Computed values

DFT-PBEsol run on ordered GaP0.75As0.25 in Pm, point defect As_i (q = 0), 32-atom cell finished: computed gap between the highest occupied and lowest unoccupied levels = 0.000 eV
DFT (LDA) run on kesterite Cu2ZnSnSe4, point defect Li_Sn, 1 in 5 finished: computed gap between the highest occupied and lowest unoccupied levels = 0.000 eV
DSH run on TlTaF6 in Fm-3m, vanadium dopant on a tantalum site, 1 in 4 finished: computed gap between the highest occupied and lowest unoccupied levels = 5.855 eV
DFT-HSE06 run on Tl2PdFBr3 in Amm2, point defect I_Br (site 1 of 2), 1 in 12 finished: computed gap between the highest occupied and lowest unoccupied levels = 1.619 eV
HSEsol run on Mg2TiIn3S8 in R-3m, point defect Ti_Mg (q = 0), 28-atom cell finished: computed gap between the highest occupied and lowest unoccupied levels = 0.404 eV, net spin magnetic moment per cell = 4 μB, largest local spin magnetic moment μ_spin = 1.408 μB
DFT-PBEsol run on Cd7ZnS8 in Imm2, neutral Cd vacancy (site 2 of 4), 32-atom cell (remark: doubtful: the moment doesn't fit the electron count, so bands are partly filled on this k-mesh) finished: computed gap between the highest occupied and lowest unoccupied levels = 0.000 eV
DFT-HSE06 run on ZnMn2SnO6 in R3, point defect Mn_Sn (q = 0), 40-atom cell finished: computed gap between the highest occupied and lowest unoccupied levels = 1.318 eV, net spin magnetic moment per cell = 35 μB, largest local spin magnetic moment μ_spin = 4.482 μB
DFT-PBEsol run on Sn2Si5CGe6 in P1, point defect Si_Sn (q = 0) (site 2 of 2), 28-atom cell finished: computed gap between the highest occupied and lowest unoccupied levels = 0.000 eV
HSE06+D3(BJ) run on InGaSeTe in P63mc, Zn substituting for In, 1 in 8 finished: computed gap between the highest occupied and lowest unoccupied levels = 0.000 eV
DD-r2SCANH run on Zn3In2Ge3N8 in Pm, point defect V_N (q = 0) (site 2 of 8), 32-atom cell finished: computed gap between the highest occupied and lowest unoccupied levels = 0.000 eV
r2SCAN+rVV10 run on ramsdellite-type TiO2, point defect Cr_Ti, 1 in 8 finished: computed gap between the highest occupied and lowest unoccupied levels = 0.710 eV
r2SCAN+D3(BJ) run on ordered W0.75Mo0.25S1.75Te0.25 in P3m1, point defect As_S (site 2 of 7), 1 in 28 finished: computed gap between the highest occupied and lowest unoccupied levels = 0.000 eV
TM run on AuAg5Te8 in I-4, point defect Ag_i (q = 0), 28-atom cell finished: computed gap between the highest occupied and lowest unoccupied levels = 0.000 eV
DFT-PBEsol run on ordered InSe0.125S0.875 in Pm, point defect Br_S (site 1 of 7), 1 in 14 (remark: doubtful: it relaxed to a cell whose proportions differ from the given one's by over 8%) finished: computed gap between the highest occupied and lowest unoccupied levels = 0.000 eV
DD-PBE0 run on H2VSeO5 in P-1, point defect Sb_Se, 1 in 4 finished: computed gap between the highest occupied and lowest unoccupied levels = 1.843 eV, net spin magnetic moment per cell = 3 μB, largest local spin magnetic moment μ_spin = 0.807 μB
DFT-PBEsol run on stannite Cu2CdGeSe4 in I-42m, Sn substituting for Cd, 1 in 4 finished: computed gap between the highest occupied and lowest unoccupied levels = 0.000 eV